Task: estimate the r²SCAN+rVV10 result for a free-standing (001) film of 6 cation layers cut from polar orthorhombic (Pca21) ZrO2 (polar axis c, 1×2 cell, with 2 × (OH⁻ added on the positive face and H⁺ added on the negative face), doped with 1 Mg for Zr and 1 O vacancy per 53 Å² cell, dopants in the outermost cation layer at the polarization's positive face) (remark: not checked against measurements; the doped film is only metastable; includes a lasting rearrangement of the host).
Answer: average change in bond vectors upon doping, cation layer 1 counted from the polarization-positive face 0.54 Å, average change in bond vectors upon doping, cation layer 2 counted from the polarization-positive face 0.15 Å, average change in bond vectors upon doping, cation layer 3 counted from the polarization-positive face 0.05 Å, average change in bond vectors upon doping, cation layer 4 counted from the polarization-positive face 0.02 Å, average change in bond vectors upon doping, cation layer 5 counted from the polarization-positive face 0.01 Å and average change in bond vectors upon doping, cation layer 6 counted from the polarization-positive face 0.00 Å

Task: estimate the r²SCAN+rVV10 result for a vacuum-separated ZrO2 (111) slab containing 6 cation layers and constructed from the monoclinic structure (space group P21/c) (bare, Si_Zr doping, 1 per 49 Å² cell, dopants in the first subsurface cation layer) (remark: not checked against measurements).
Answer: average change in bond vectors upon doping, cation layer 1 counted from the surface near the dopants 0.29 Å, average change in bond vectors upon doping, cation layer 2 counted from the surface near the dopants 0.35 Å, average change in bond vectors upon doping, cation layer 3 counted from the surface near the dopants 0.14 Å, average change in bond vectors upon doping, cation layer 4 counted from the surface near the dopants 0.07 Å, average change in bond vectors upon doping, cation layer 5 counted from the surface near the dopants 0.04 Å and average change in bond vectors upon doping, cation layer 6 counted from the surface near the dopants 0.02 Å

Q: What does r²SCAN+rVV10 give for a vacuum-separated ZrO2 (111) slab containing 6 cation layers and constructed from the monoclinic structure (space group P21/c) (yttrium doping in the innermost layers, 2 Y in place of Zr plus 1 O vacancy per 49 Å², bare surfaces) (remark: not checked against measurements)?
A: The mean doping-induced bond-vector change in cation layer 1 from the surface, averaged over both faces is 0.05 Å, the mean doping-induced bond-vector change in cation layer 2 from the surface, averaged over both faces is 0.10 Å and the mean doping-induced bond-vector change in cation layer 3 from the surface, averaged over both faces is 0.29 Å.

Task: estimate the r²SCAN+rVV10 result for a vacuum-separated Hf0.5Zr0.5O2 (001) slab containing 6 cation layers and constructed from the monoclinic structure (space group P21/c) (Hf and Zr in alternate planes, 2×1 cell, bare, doped with 1 Ce for Hf per 53 Å² cell, dopants in the middle layers) (remark: not checked against measurements).
Answer: mean doping-induced bond-vector change in cation layer 1 from the face with the higher pre-doping vacuum level 0.12 Å, mean doping-induced bond-vector change in cation layer 2 from the face with the higher pre-doping vacuum level 0.20 Å, mean doping-induced bond-vector change in cation layer 3 from the face with the higher pre-doping vacuum level 0.19 Å, mean doping-induced bond-vector change in cation layer 4 from the face with the higher pre-doping vacuum level 0.11 Å, mean doping-induced bond-vector change in cation layer 5 from the face with the higher pre-doping vacuum level 0.06 Å and mean doping-induced bond-vector change in cation layer 6 from the face with the higher pre-doping vacuum level 0.04 Å